Computed values

formula & symmetry & theory & result \\
\hline
Ag2P2O7 & C2/c & r²SCAN & 1D u$_{rms}$(Ag) at 0 K 0.041 Å; 1D u$_{rms}$(P) at 0 K 0.043 Å; 1D u$_{rms}$(O) at 0 K 0.063 Å \\
Li$_6$O$_4$Zn & P4$_2$/nmc & r²SCAN & 1D u$_{rms}$(Li) at 0 K 0.078 Å; 1D u$_{rms}$(Zn) at 0 K 0.041 Å; 1D u$_{rms}$(O) at 0 K 0.056 Å \\
Ca3MgMnO6 & R-3c & r2SCAN+U & 1D u$_{rms}$(Ca) at 0 K 0.045 Å; 1D u$_{rms}$(Mg) at 0 K 0.050 Å; 1D u$_{rms}$(Mn) at 0 K 0.034 Å; 1D u$_{rms}$(O) at 0 K 0.056 Å \\
Pb(OH)Cl & Pnma & r²SCAN & 1D u$_{rms}$(Pb) at 0 K 0.043 Å; 1D u$_{rms}$(O) at 0 K 0.066 Å; 1D u$_{rms}$(H) at 0 K 0.155 Å; 1D u$_{rms}$(Cl) at 0 K 0.068 Å \\
MgAl(HPO$_4$)(PO$_4$)·2H$_2$O & P2$_1$ & r²SCAN & 1D u$_{rms}$(Mg) at 0 K 0.053 Å; 1D u$_{rms}$(Al) at 0 K 0.046 Å; 1D u$_{rms}$(H) at 0 K 0.145 Å; 1D u$_{rms}$(P) at 0 K 0.042 Å; 1D u$_{rms}$(O) at 0 K 0.064 Å \\
AgMgF6 & P-1 & r²SCAN & 1D u$_{rms}$(Ag) at 0 K 0.035 Å; 1D u$_{rms}$(Mg) at 0 K 0.054 Å; 1D u$_{rms}$(F) at 0 K 0.066 Å \\
AsK$_3$Se$_3$ & P2$_1$3 & r2SCAN+rVV10 & 1D u$_{rms}$(K) at 0 K 0.068 Å; 1D u$_{rms}$(As) at 0 K 0.050 Å; 1D u$_{rms}$(Se) at 0 K 0.053 Å \\
IK$_3$O & Pm-3m & r2SCAN+rVV10 & 1D u$_{rms}$(K) at 0 K 0.067 Å; 1D u$_{rms}$(O) at 0 K 0.069 Å; 1D u$_{rms}$(I) at 0 K 0.050 Å \\
perovskite O$_3$VY & Pnma & r2SCAN+U & 1D u$_{rms}$(Y) at 0 K 0.036 Å; 1D u$_{rms}$(V) at 0 K 0.036 Å; 1D u$_{rms}$(O) at 0 K 0.053 Å \\
KLi$_6$O$_6$Ta & R-3m & r²SCAN & 1D u$_{rms}$(K) at 0 K 0.061 Å; 1D u$_{rms}$(Li) at 0 K 0.076 Å; 1D u$_{rms}$(Ta) at 0 K 0.028 Å; 1D u$_{rms}$(O) at 0 K 0.055 Å \\
half-Heusler CoSnTa & - & r²SCAN & 1D u$_{rms}$(Ta) at 0 K 0.028 Å; 1D u$_{rms}$(Co) at 0 K 0.036 Å; 1D u$_{rms}$(Sn) at 0 K 0.031 Å \\
Ba$_4$Ir$_3$O$_{12}$Ta & R-3m & r²SCAN & 1D u$_{rms}$(Ba) at 0 K 0.037 Å; 1D u$_{rms}$(Ir) at 0 K 0.025 Å; 1D u$_{rms}$(Ta) at 0 K 0.026 Å; 1D u$_{rms}$(O) at 0 K 0.057 Å \\
Na2Ba2UO2S4 & P-1 & r²SCAN & 1D u$_{rms}$(Na) at 0 K 0.077 Å; 1D u$_{rms}$(Ba) at 0 K 0.040 Å; 1D u$_{rms}$(U) at 0 K 0.029 Å; 1D u$_{rms}$(O) at 0 K 0.062 Å; 1D u$_{rms}$(S) at 0 K 0.058 Å \\
Cs$_2$LiO$_4$V & Cmc2$_1$ & r²SCAN & 1D u$_{rms}$(Cs) at 0 K 0.047 Å; 1D u$_{rms}$(Li) at 0 K 0.083 Å; 1D u$_{rms}$(V) at 0 K 0.043 Å; 1D u$_{rms}$(O) at 0 K 0.070 Å \\
GePdS$_2$Se & C2/m & r2SCAN+rVV10 & 1D u$_{rms}$(Pd) at 0 K 0.039 Å; 1D u$_{rms}$(Ge) at 0 K 0.043 Å; 1D u$_{rms}$(Se) at 0 K 0.043 Å; 1D u$_{rms}$(S) at 0 K 0.054 Å \\
In3GaP4 & P-43m & r²SCAN & 1D u$_{rms}$(In) at 0 K 0.040 Å; 1D u$_{rms}$(Ga) at 0 K 0.044 Å; 1D u$_{rms}$(P) at 0 K 0.048 Å \\
La$_2$MgO$_6$Ru & R-3 & r²SCAN & 1D u$_{rms}$(La) at 0 K 0.035 Å; 1D u$_{rms}$(Mg) at 0 K 0.047 Å; 1D u$_{rms}$(Ru) at 0 K 0.030 Å; 1D u$_{rms}$(O) at 0 K 0.060 Å \\
ZnAlAsS & R3m & r²SCAN & 1D u$_{rms}$(Zn) at 0 K 0.048 Å; 1D u$_{rms}$(Al) at 0 K 0.051 Å; 1D u$_{rms}$(As) at 0 K 0.041 Å; 1D u$_{rms}$(S) at 0 K 0.050 Å \\
AgPtTeO6 & C2/c & r²SCAN & 1D u$_{rms}$(Ag) at 0 K 0.038 Å; 1D u$_{rms}$(Pt) at 0 K 0.027 Å; 1D u$_{rms}$(Te) at 0 K 0.029 Å; 1D u$_{rms}$(O) at 0 K 0.055 Å \\
Er$_2$Rh$_3$Si & R-3m & r²SCAN & 1D u$_{rms}$(Er) at 0 K 0.035 Å; 1D u$_{rms}$(Rh) at 0 K 0.036 Å; 1D u$_{rms}$(Si) at 0 K 0.050 Å \\
Se$_5$SnSr$_4$ & I4 & r2SCAN+rVV10 & 1D u$_{rms}$(Sr) at 0 K 0.044 Å; 1D u$_{rms}$(Sn) at 0 K 0.046 Å; 1D u$_{rms}$(Se) at 0 K 0.045 Å \\
AuO$_2$Rh & P6$_3$/mmc & r²SCAN & 1D u$_{rms}$(Au) at 0 K 0.032 Å; 1D u$_{rms}$(Rh) at 0 K 0.028 Å; 1D u$_{rms}$(O) at 0 K 0.048 Å \\
Hf$_2$MnSe$_6$Tl$_2$ & C2/m & r2SCAN+rVV10 & 1D u$_{rms}$(Tl) at 0 K 0.046 Å; 1D u$_{rms}$(Mn) at 0 K 0.055 Å; 1D u$_{rms}$(Hf) at 0 K 0.036 Å; 1D u$_{rms}$(Se) at 0 K 0.043 Å \\
GaPd & P2$_1$3 & r²SCAN & 1D u$_{rms}$(Pd) at 0 K 0.037 Å; 1D u$_{rms}$(Ga) at 0 K 0.043 Å \\
RbAuS & Cmcm & r2SCAN+rVV10 & 1D u$_{rms}$(Rb) at 0 K 0.056 Å; 1D u$_{rms}$(Au) at 0 K 0.042 Å; 1D u$_{rms}$(S) at 0 K 0.059 Å \\
KSbClF3 & Pbca & r²SCAN & 1D u$_{rms}$(K) at 0 K 0.066 Å; 1D u$_{rms}$(Sb) at 0 K 0.044 Å; 1D u$_{rms}$(Cl) at 0 K 0.069 Å; 1D u$_{rms}$(F) at 0 K 0.074 Å \\
TiGeO4 & Cmmm & r²SCAN & 1D u$_{rms}$(Ti) at 0 K 0.039 Å; 1D u$_{rms}$(Ge) at 0 K 0.033 Å; 1D u$_{rms}$(O) at 0 K 0.051 Å \\
AuBa$_2$Se & Pmmn & r2SCAN+rVV10 & 1D u$_{rms}$(Ba) at 0 K 0.042 Å; 1D u$_{rms}$(Au) at 0 K 0.042 Å; 1D u$_{rms}$(Se) at 0 K 0.048 Å \\
CaLa$_4$O$_{13}$Si$_3$ & P6$_3$ & r²SCAN & 1D u$_{rms}$(Ca) at 0 K 0.049 Å; 1D u$_{rms}$(La) at 0 K 0.033 Å; 1D u$_{rms}$(Si) at 0 K 0.041 Å; 1D u$_{rms}$(O) at 0 K 0.060 Å \\
Ca$_2$Se$_6$Tl$_3$U & C2/m & r2SCAN+rVV10 & 1D u$_{rms}$(Tl) at 0 K 0.045 Å; 1D u$_{rms}$(Ca) at 0 K 0.053 Å; 1D u$_{rms}$(U) at 0 K 0.030 Å; 1D u$_{rms}$(Se) at 0 K 0.045 Å \\
Li$_2$O$_6$SnTe & Pnn2 & r²SCAN & 1D u$_{rms}$(Li) at 0 K 0.093 Å; 1D u$_{rms}$(Sn) at 0 K 0.031 Å; 1D u$_{rms}$(Te) at 0 K 0.028 Å; 1D u$_{rms}$(O) at 0 K 0.055 Å \\
PdRuSb$_2$Zr$_2$ & I-42d & r²SCAN & 1D u$_{rms}$(Zr) at 0 K 0.034 Å; 1D u$_{rms}$(Ru) at 0 K 0.033 Å; 1D u$_{rms}$(Pd) at 0 K 0.035 Å; 1D u$_{rms}$(Sb) at 0 K 0.033 Å \\